{"formula": "H/Si0.5Ge0.5(100)-(2×1) at a coverage of one H on each dimer atom", "case": "etch step (*Ge)(*Si)(*SiH)Ge(OH) + H2O(g) + H2O(g) → (*Ge)(*Si)Ge(OH)2 + *SiH2 + H2O(g) (H2O breaking the Ge-Si dimer bond, with a second H2O as the proton's relay), at the Ge that starts bonded to O at 1.81, Si at 2.40, Si at 2.48 and Ge at 2.45 Å, whose 2.48 Å bond breaks, 1.22 nm² cell", "xc": "r2SCAN+rVV10", "remark": "one random arrangement of the alloy", "zero-point correction to the co-adsorption energy of both molecules before reaction [eV]": 0.20, "zero-point correction to the reaction energy (from the separated reactants to the separated products) [eV]": 0.00}
{"formula": "β-Si3N4(0001) with 6.0 Si-H and 6.0 NH per nm²", "case": "etch step (*N)2(*NH)SiH + HF(g) + NH3(g) → (*N)2(*NH)SiF + H2(g) + NH3(g) (HF replacing H, with NH3 as the proton's relay), 1.50 nm² cell", "xc": "r2SCAN+rVV10", "zero-point correction to the co-adsorption energy of both molecules before reaction [eV]": 0.16, "zero-point correction to the reaction energy (from the separated reactants to the separated products) [eV]": -0.14}